{"formula": "nitrogen substituting for oxygen in amorphous gallium zinc oxide with Ga:Zn = 1:2", "case": "charge -1, as a nitride ion, with N bonded to Ga at 1.83 Å, Zn at 1.92 Å, Zn at 1.96 Å, Zn at 1.99 Å", "xc": "r2SCAN", "remark": "a learned potential made the glass", "highest harmonic wavenumber of the defect's atoms, with the host held [cm-1]": 757, "Bader charge of that N [e]": -1.56}